Simulation summary

Q: What does r2SCAN meta-GGA give for the complex formed by a native O interstitial and a substitutional Cl impurity at the O site in baddeleyite (zirconium oxide) (-1 charge state, on the oxygen site with 3 zirconium neighbors between 2.05 and 2.16 Å) (remark: such values missed their lab check)?
A: The initial-state O 1s core-level binding-energy shift relative to the perfect crystal, averaged over 2 atoms 3.2 Å from the defect center is -0.33 eV, the O 1s binding energy shift relative to defect-free bulk in the initial-state approximation (single atom 3.3 Å from the defect centre) is -0.31 eV, the O 1s binding energy shift relative to defect-free bulk in the initial-state approximation (single atom 3.8 Å from the defect centre) is -0.25 eV, the O 1s binding energy shift relative to defect-free bulk in the initial-state approximation (single atom 3.9 Å from the defect centre) is -0.23 eV, the O 1s binding energy shift relative to defect-free bulk in the initial-state approximation (single atom 4.9 Å from the defect centre) is -0.30 eV and the O 1s binding energy shift relative to defect-free bulk in the initial-state approximation (single atom 5.6 Å from the defect centre) is -0.28 eV.

Q: What does r2SCAN meta-GGA give for the complex formed by an interstitial N atom and a substitutional Sn impurity at the Hf site in monoclinic hafnium dioxide (P21/c, No. 14) (-3 charge state, on the oxygen site with 3 hafnium neighbors between 2.04 and 2.14 Å) (remark: such values missed their lab check)?
A: The O 1s binding energy shift relative to defect-free bulk in the initial-state approximation (single atom 3.2 Å from the defect centre) is -0.65 eV, the O 1s binding energy shift relative to defect-free bulk in the initial-state approximation (single atom 3.3 Å from the defect centre) is -0.76 eV, the O 1s binding energy shift relative to defect-free bulk in the initial-state approximation (single atom 3.5 Å from the defect centre) is -0.83 eV, the initial-state O 1s core-level binding-energy shift relative to the perfect crystal (single atom 3.7 Å from the defect center, lower value of the 2 inequivalent sites at that distance) is -0.53 eV, the O 1s BE(defective) − BE(pristine), initial state only, single atom, higher-valued of 2 kinds of site at 3.7 Å from the defect centre is -0.18 eV and the O 1s binding energy shift relative to defect-free bulk in the initial-state approximation (single atom 4.1 Å from the defect centre) is -0.92 eV.

Task: estimate the r2SCAN meta-GGA result for Y on Zr's site next to a vacancy of O in HfZrO4 (Pc) (polar orthorhombic phase, Hf and Zr in alternate (001) planes, charge +1, on the O site with 2 Zr at 2.04 to 2.16 Å and 1 Hf at 2.13 Å) (remark: such values missed their lab check).
Answer: O 1s binding energy shift relative to defect-free bulk in the initial-state approximation (single atom 2.2 Å from the defect centre) 0.09 eV, O 1s binding energy shift relative to defect-free bulk in the initial-state approximation (single atom 2.4 Å from the defect centre) 0.00 eV, initial-state O 1s core-level binding-energy shift relative to the perfect crystal (single atom 2.5 Å from the defect center, lower value of the 2 inequivalent sites at that distance) -0.13 eV, O 1s BE(defective) − BE(pristine), initial state only, single atom, higher-valued of 2 kinds of site at 2.5 Å from the defect centre 0.53 eV, O 1s binding energy shift relative to defect-free bulk in the initial-state approximation (single atom 2.8 Å from the defect centre) -0.11 eV and O 1s binding energy shift relative to defect-free bulk in the initial-state approximation (single atom 2.9 Å from the defect centre) -0.18 eV

Task: estimate the r2SCAN meta-GGA result for a substitutional P impurity at the Si site in alpha-quartz silicon dioxide (net charge +1 e) (remark: such values missed their lab check).
Answer: initial-state O 1s core-level binding-energy shift relative to the perfect crystal, averaged over 4 atoms 1.5 Å from the defect center 2.43 eV, initial-state O 1s core-level binding-energy shift relative to the perfect crystal, averaged over 4 atoms 3.5 Å from the defect center 0.97 eV, initial-state O 1s core-level binding-energy shift relative to the perfect crystal, averaged over 2 atoms 3.6 Å from the defect center 0.70 eV and O 1s binding energy shift relative to defect-free bulk in the initial-state approximation (single atom 3.8 Å from the defect centre) 0.93 eV

Task: estimate the r2SCAN meta-GGA result for an oxygen divacancy in α-aluminium oxide (net charge -2 e) (remark: such values missed their lab check).
Answer: initial-state O 1s core-level binding-energy shift relative to the perfect crystal, averaged over 2 atoms 2.3 Å from the defect center -1.04 eV, initial-state O 1s core-level binding-energy shift relative to the perfect crystal, averaged over 2 atoms 2.5 Å from the defect center -0.94 eV, initial-state O 1s core-level binding-energy shift relative to the perfect crystal, averaged over 2 atoms 3.0 Å from the defect center -1.41 eV, initial-state O 1s core-level binding-energy shift relative to the perfect crystal, averaged over 2 atoms 3.4 Å from the defect center -0.69 eV and initial-state O 1s core-level binding-energy shift relative to the perfect crystal, averaged over 2 atoms 3.9 Å from the defect center -0.94 eV

Q: What does r2SCAN meta-GGA give for N on O's site in MgO (Fm-3m) (charge -1) (remark: such values missed their lab check)?
A: The initial-state O 1s core-level binding-energy shift relative to the perfect crystal, averaged over 10 atoms 3.0 Å from the defect center is -0.52 eV.

Q: What does r2SCAN meta-GGA give for interstitial O next to interstitial O in bixbyite In2O3 (Ia-3) (charge 0) (remark: such values missed their lab check)?
A: The initial-state O 1s core-level binding-energy shift relative to the perfect crystal, averaged over 2 atoms 1.4 Å from the defect center is 1.10 eV, the O 1s binding energy shift relative to defect-free bulk in the initial-state approximation (single atom 1.7 Å from the defect centre) is 1.75 eV, the O 1s binding energy shift relative to defect-free bulk in the initial-state approximation (single atom 2.1 Å from the defect centre) is 1.78 eV, the O 1s binding energy shift relative to defect-free bulk in the initial-state approximation (single atom 2.5 Å from the defect centre) is 0.00 eV, the O 1s binding energy shift relative to defect-free bulk in the initial-state approximation (single atom 2.7 Å from the defect centre) is -0.10 eV and the O 1s binding energy shift relative to defect-free bulk in the initial-state approximation (single atom 3.1 Å from the defect centre) is -0.01 eV.

Q: What does r2SCAN meta-GGA give for the complex formed by a substitutional Sn impurity at the Zn site and a substitutional S impurity at the O site in B4 zinc(II) oxide (net charge +2 e) (remark: such values missed their lab check)?
A: The initial-state O 1s core-level binding-energy shift relative to the perfect crystal, averaged over 3 atoms 2.4 Å from the defect center is 1.41 eV, the O 1s binding energy shift relative to defect-free bulk in the initial-state approximation (single atom 3.4 Å from the defect centre) is 1.32 eV and the initial-state O 1s core-level binding-energy shift relative to the perfect crystal, averaged over 3 atoms 3.6 Å from the defect center is 0.68 eV.

Task: estimate the r2SCAN meta-GGA result for Be on Ga's site in beta-Ga2O3 (C2/m) (charge -1, on the Ga site with 4 O at 1.84 to 1.87 Å) (remark: such values missed their lab check).
Answer: initial-state O 1s core-level binding-energy shift relative to the perfect crystal, averaged over 2 atoms 1.6 Å from the defect center -0.97 eV, O 1s binding energy shift relative to defect-free bulk in the initial-state approximation (single atom 1.7 Å from the defect centre) -1.05 eV, O 1s binding energy shift relative to defect-free bulk in the initial-state approximation (single atom 1.8 Å from the defect centre) -1.01 eV, O 1s binding energy shift relative to defect-free bulk in the initial-state approximation (single atom 3.3 Å from the defect centre) -0.37 eV, initial-state O 1s core-level binding energy shift relative to the pristine crystal, averaged over 2 atoms at 3.4 Å from the defect center (lower value of 2 inequivalent site types at that distance) -0.35 eV and O 1s BE(defective) − BE(pristine), initial state only, single atom, higher-valued of 2 kinds of site at 3.4 Å from the defect centre -0.30 eV

Q: What does r2SCAN meta-GGA give for the complex formed by a Zn vacancy defect and a substitutional Hf impurity at the In site in InGaZnO4 (indium gallium zinc oxide) (P2/m, No. 10) (row-ordered Ga/Zn, charge state -1, at the In site coordinated by 6 O (2.17–2.23 Å)) (remark: such values missed their lab check)?
A: The O 1s binding energy shift relative to defect-free bulk in the initial-state approximation (single atom 1.3 Å from the defect centre) is -1.02 eV, the O 1s binding energy shift relative to defect-free bulk in the initial-state approximation (single atom 1.5 Å from the defect centre) is -1.01 eV, the O 1s binding energy shift relative to defect-free bulk in the initial-state approximation (single atom 2.7 Å from the defect centre) is -0.43 eV, the O 1s binding energy shift relative to defect-free bulk in the initial-state approximation (single atom 2.8 Å from the defect centre) is -0.45 eV, the O 1s BE shift vs. the defect-free crystal in the initial-state approximation (single atom 3.1 Å from the defect centre, 3rd highest in value of 3 environments at this distance) is -1.23 eV and the initial-state O 1s core-level shift (ΔBE) from pristine bulk for one atom in the shell 3.1 Å from the defect center, ranked 2nd of the shell's 3 site classes by decreasing value is -1.17 eV.

Q: What does r2SCAN meta-GGA give for an oxygen–hafnium divacancy in HfSiO4 (hafnium orthosilicate) (I41/amd, No. 141) (net charge -2 e) (remark: such values missed their lab check)?
A: The O 1s binding energy shift relative to defect-free bulk in the initial-state approximation (single atom 2.2 Å from the defect centre) is -1.28 eV, the O 1s binding energy shift relative to defect-free bulk in the initial-state approximation (single atom 2.4 Å from the defect centre) is -1.98 eV, the O 1s binding energy shift relative to defect-free bulk in the initial-state approximation (single atom 2.5 Å from the defect centre) is -2.01 eV, the initial-state O 1s core-level binding-energy shift relative to the perfect crystal, averaged over 2 atoms 2.6 Å from the defect center is -1.77 eV, the Si 2p binding energy shift relative to defect-free bulk in the initial-state approximation (single atom 3.0 Å from the defect centre) is -1.21 eV and the initial-state O 1s core-level binding-energy shift relative to the perfect crystal (single atom 3.2 Å from the defect center, lower value of the 2 inequivalent sites at that distance) is -2.00 eV.

Task: estimate the r2SCAN meta-GGA result for the complex formed by a La vacancy defect and a substitutional N impurity at the O site in A-lanthanum(III) oxide (+2 charge state, on the oxygen site with 4 lanthanum neighbors between 2.37 and 2.45 Å) (remark: such values missed their lab check).
Answer: O 1s binding energy shift relative to defect-free bulk in the initial-state approximation (single atom 1.6 Å from the defect centre) 3.81 eV, O 1s binding energy shift relative to defect-free bulk in the initial-state approximation (single atom 2.0 Å from the defect centre) 3.93 eV, O 1s binding energy shift relative to defect-free bulk in the initial-state approximation (single atom 3.0 Å from the defect centre) -0.14 eV, O 1s binding energy shift relative to defect-free bulk in the initial-state approximation (single atom 3.1 Å from the defect centre) -0.27 eV, O 1s binding energy shift relative to defect-free bulk in the initial-state approximation (single atom 3.3 Å from the defect centre) -0.08 eV and O 1s binding energy shift relative to defect-free bulk in the initial-state approximation (single atom 3.4 Å from the defect centre) 0.29 eV

Q: What does r2SCAN meta-GGA give for a substitutional N impurity at the O site in rhombohedral perovskite lanthanum aluminum oxide (net charge +3 e) (remark: such values missed their lab check)?
A: The O 1s binding energy shift relative to defect-free bulk in the initial-state approximation (single atom 3.0 Å from the defect centre) is 0.61 eV, the initial-state O 1s core-level binding-energy shift relative to the perfect crystal (single atom 3.2 Å from the defect center, lower value of the 2 inequivalent sites at that distance) is 0.26 eV, the O 1s BE(defective) − BE(pristine), initial state only, single atom, higher-valued of 2 kinds of site at 3.2 Å from the defect centre is 0.57 eV, the O 1s binding energy shift relative to defect-free bulk in the initial-state approximation (single atom 3.4 Å from the defect centre) is 0.76 eV and the O 1s binding energy shift relative to defect-free bulk in the initial-state approximation (single atom 4.4 Å from the defect centre) is 0.57 eV.